{"formula": "gas-phase dissociative electron attachment e⁻ + MgH(vinyl) → Mg(vinyl) + H⁻", "xc": "PBE0-D3(BJ)//ωB97X-D3(BJ)", "remark": "not checked against measurements", "thermodynamic energy threshold E_thr at 0 K [eV]": 2.19}